crystal & space group & system & functional & result \\
\hline
LaFe3IrSb12 & R-3 & temperature: 300, mass of: La, mass: 200.0 & Boltzmann equation in r2SCAN, with La's mass set to 200 & directionally averaged κL at 300 K from the r2SCAN phonon BTE with one element's mass altered 2.92 W m⁻¹ K⁻¹; phonon thermal conductivity κph in the highest-κ direction at 300 K, from the Boltzmann equation with r2SCAN and a modified mass for one element 2.98 W m⁻¹ K⁻¹; lowest directional κL at 300 K (r2SCAN, phonon BTE, mass of one element altered) 2.89 W m⁻¹ K⁻¹; ratio of κph along the most conductive direction to that along the least conductive at 300 K with one element assigned a different mass (Boltzmann transport, r²SCAN meta-GGA) 1.03; orientationally averaged lattice thermal conductivity κl at 300 K with monoisotopic elements and mass substitution on one species (Peierls–Boltzmann equation, r2SCAN) 2.94 W m⁻¹ K⁻¹; average frequency-normalised phonon broadening at 300 K from Boltzmann transport in r2SCAN with a modified mass for one element 0.90 % \\
RbK3Ta4O12 & Im-3m & - & DD-RSH-CAM with spin-orbit coupling & calculated band-gap energy 4.53 eV \\